Simulation summary

At the SevenNet-l3i5 (machine-learned potential) level, a Ga dopant on a Sn site (site 3 of 4) in MgLa2Sn9 [#123] (1 in every 18 substituted) shows a substitutional energy of 0.13 eV.
According to BEEF-vdW, a (110) slab of Rh3Cu7 [#12] (thickness t = 3.5 Å) (remark: doubtful: it includes the strain energy of another functional's geometry) has a surface formation energy of 1.72 J m-2.
At the DFT (r2SCAN) level, the (100) surface of Ba4SbBiO [I4mm] (10.4 Å film) shows a calculated lowest direct bandgap of 0.558 eV.
At the SOGGA level, Zn3RuOs2F18 [P3] shows a volume of 13.0 Å³ per atom.
At the r2SCAN+D4 level, MgAg2SiTe4 [#121] shows a directional harmonic mean hole mass ⟨1/mh*⟩⁻¹ of 0.281 mₑ.
At the DFT (r2SCAN) level, the (110) surface of BaZn2 [Imma] (6.3 Å film) shows a workfunction of 2.70 eV.
According to DFT (r2SCAN), a (100) slab of MgZnO2 [#129] (thickness t = 7.5 Å) has a surface formation energy of 2.10 J m-2.
According to PET-OMAD-S (machine-learned potential), a (11-20) slab of Au2Sb [#194] (thickness t = 8.3 Å) has a surface formation energy of 0.89 J m-2.
At the DFT (LDA) level, ZnAs2 (zinc diarsenide) [#96] (remark: doubtful: it includes the strain energy of another functional's geometry) shows a ΔEf of -0.08 eV atom⁻¹. In experiments on ZnAs2 (P21/c), the formation enthalpy is -7.6 kcal/mol (298 K).
According to hybrid DFT (HSE06), neutral interstitial He in TlAlI4 [#14] (supercell size: 24 atoms) has a maximum atomic displacement in the host lattice of 0.328 Å.
At the optB88-vdW level, a (10-10) slab of BaCu2Si [#194] (thickness t = 7.2 Å) (remark: doubtful: it includes the strain energy of another functional's geometry) shows a surface formation energy of 1.03 J m-2.
At the LDA+SOC level, a (11-20) slab of CaAg2S2 [#164] (thickness t = 6.2 Å) shows a calculated lowest direct bandgap of 0.982 eV.
According to DFT (PBEsol), a neutral Co vacancy (site 2 of 5) in Mn2FeCo5B4 [#8] (supercell size: 36 atoms) has a density of states within about 0.4 eV of the Fermi energy of 0.926 states/eV per atom, a spin polarization ratio near the Fermi energy of -13.26 %, a total spin magnetic moment of the cell of 27.32 μB and a maximum site-projected spin moment of 2.046 μB.
According to DFT (r2SCAN), a (100) slab of Np2Pd2In [#127] (thickness t = 3.8 Å) (remark: not the ground state) has a spin polarization ratio near the Fermi energy of 38.08 % and a maximum site-projected spin moment of 4.110 μB.
According to DFT (LDA), a Ga dopant on a Cd site (site 1 of 2) in CdZnS2 [#8] (1 in every 8 substituted) (remark: doubtful: it includes the strain energy of another functional's geometry) has a substitutional energy of 1.01 eV.
At the DFT (PBEsol) level, La2MnIr3 [#166] shows a density of states within about 0.4 eV of the Fermi energy of 0.694 states/eV per atom, a spin polarization ratio near the Fermi energy of -9.81 % and a maximum site-projected spin moment of 2.857 μB.
According to WC, an Al dopant on a Si site in Rh3Si [#140] (1 in every 8 substituted) has a density of states within about 0.4 eV of the Fermi energy of 0.909 states/eV per atom.
At the hybrid DFT (HSE06) level, an In dopant on a Si site (4-fold site) in Co3Si7 [#229] (1 in every 28 substituted) (remark: doubtful) shows a substitutional energy of 0.90 eV.
At the r2SCAN+D3(BJ) level, the (100) surface of Rb2CuAuCl6 [I4/mmm] (3.5 Å film) shows a surface formation energy of 0.26 J m-2.
At the BLYP level, a S dopant on a Te site (4-fold site) in Sc3Te4 [#55] (1 in every 16 substituted) shows a density of states within about 0.4 eV of the Fermi energy of 0.453 states/eV per atom.
At the DFT (PBEsol) level, a neutral Zr vacancy in Zr2CoNi9 [P4/mmm] (48-atom cell) (remark: doubtful) shows a total spin magnetic moment of the cell of 17.43 μB.
At the hybrid DFT (HSE06) level, a neutral S vacancy (site 2 of 3) in MnGa2S3Te [P1] (35-atom cell, from the pure elements) (remark: doubtful: it includes the strain energy of another functional's geometry) shows an E_f of 2.82 eV.
At the SOGGA level, a (100) slab of Y4Al2O [#139] (thickness t = 11.4 Å) (remark: doubtful: it includes the strain energy of another functional's geometry) shows a surface formation energy of 1.24 J m-2.
At the DFT (r2SCAN) level, a neutral Ti vacancy in ZrTiFe2 [#123] (vs. pure elements, 32 atoms/cell) shows an E_f of 4.44 eV.
At the DFT (r2SCAN) level, a (110) slab of HfAuCuZn [#216] (thickness t = 4.5 Å) shows a surface formation energy of 1.43 J m-2.
According to hybrid DFT (HSE06), an Al dopant on a Zn site (site 1 of 3) in Ca2PdZn4Si3 [#115] (1 in every 12 substituted) has a substitutional energy of -0.13 eV.
At the DFT (PBEsol) level, Mg2RuSn [#194] shows a bulk modulus K of 92 GPa.
At the DFT (r2SCAN) level, a neutral Cd vacancy (site 2 of 2) in Cd2HgSe3 [R3] (24-atom cell, from the pure elements) shows an E_f of 3.61 eV.
At the r2SCAN+rVV10 level, a (11-20) slab of InAl4N2P3 [#160] (thickness t = 3.6 Å) shows an E_vac − E_CBM of 3.55 eV.
According to WC, a neutral S vacancy (site 6 of 7) in MgCd2Zn4S7 [#8] (vs. pure elements, 28 atoms/cell) (remark: doubtful: it includes the strain energy of another functional's geometry) has an E_f of 3.49 eV.
According to DFT (LDA), a Zr dopant on a W site in 2H-tungsten ditelluride (1 in every 8 substituted) (remark: doubtful: it includes the strain energy of another functional's geometry) has a substitutional energy of -1.48 eV.
At the DFT (PBEsol) level, Se substituting for O in BaCuO2 [P4/mmm] (1 in 16) shows a density of states within about 0.4 eV of the Fermi energy of 0.295 states/eV per atom.